First-principles data

Task: estimate the scalar-relativistic PBE0 result for the Tc + Te system (two neutral atoms in free space) (lowest electronic state found, head-on collision, vs. center-of-mass energy) (remark: not checked against measurements).
Answer: classical turning point at 1 eV 1.946 Å, classical turning point at 3 eV 1.877 Å, classical turning point at 10 eV 1.722 Å, classical turning point at 30 eV 1.509 Å, classical turning point at 100 eV 1.228 Å and classical turning point at 300 eV 0.964 Å

Task: estimate the scalar-relativistic r2SCAN result for an isolated pair of neutral Mo and Sb atoms (lowest electronic state found, head-on collision, by centre-of-mass energy) (remark: not checked against measurements).
Answer: classical turning point at 1 eV 2.028 Å, classical turning point at 3 eV 1.934 Å, classical turning point at 10 eV 1.756 Å, classical turning point at 30 eV 1.526 Å, classical turning point at 100 eV 1.225 Å and classical turning point at 300 eV 0.954 Å

Q: What does scalar-relativistic CCSD(T) give for the Br + Ba system (two neutral atoms in free space) (lowest electronic state found, head-on collision, vs. center-of-mass energy) (remark: not checked against measurements; a point of its curve is missing; less sure, as one determinant describes the pair poorly)?
A: The classical turning point at 1000 eV is 0.692 Å.

Q: What does scalar-relativistic PBE0 give for the N + Sr system (two neutral atoms in free space) (lowest electronic state found, head-on collision, vs. center-of-mass energy) (remark: not checked against measurements)?
A: The classical turning point at 1 eV is 1.557 Å, the classical turning point at 3 eV is 1.452 Å, the classical turning point at 10 eV is 1.263 Å, the classical turning point at 30 eV is 1.061 Å, the classical turning point at 100 eV is 0.836 Å and the classical turning point at 300 eV is 0.624 Å.

Q: What does scalar-relativistic LDA give for an isolated pair of neutral Mn and Ru atoms (lowest electronic state found, head-on collision, by centre-of-mass energy) (remark: not checked against measurements)?
A: The classical turning point at 1 eV is 1.493 Å, the classical turning point at 3 eV is 1.446 Å, the classical turning point at 10 eV is 1.343 Å, the classical turning point at 30 eV is 1.198 Å, the classical turning point at 100 eV is 0.994 Å and the classical turning point at 300 eV is 0.795 Å.

Task: estimate the scalar-relativistic CCSD(T) result for the Ca + Pd system (two neutral atoms in free space) (lowest electronic state found, head-on collision, vs. center-of-mass energy) (remark: not checked against measurements).
Answer: classical turning point at 1000 eV 0.587 Å and classical turning point at 3000 eV 0.4007 Å

Task: estimate the scalar-relativistic CCSD(T) result for an isolated pair of neutral P and Ta atoms (lowest electronic state found, head-on collision, by centre-of-mass energy) (remark: not checked against measurements).
Answer: classical turning point at 1000 eV 0.569 Å

Task: estimate the scalar-relativistic r2SCAN result for an isolated pair of neutral Xe and Pb atoms (lowest electronic state found, head-on collision, by centre-of-mass energy) (remark: not checked against measurements).
Answer: classical turning point at 300 eV 1.062 Å, classical turning point at 1000 eV 0.793 Å and classical turning point at 3000 eV 0.580 Å